DFT results

According to HSE06-D3(BJ)//r²SCAN+rVV10, the reaction GeH3Cl(g) → GeH3* + Cl* (dissociative adsorption; the two halves go to facing atoms of two dimer rows) at whichever two nearby dimer atoms give the lowest path (bare Si and bare Si) on clean Si(001) 2×1 (in-plane supercell area 2.36 nm²) (remark: not checked against measurements) has an E_ads before reaction (negative = bound) of -0.86 eV.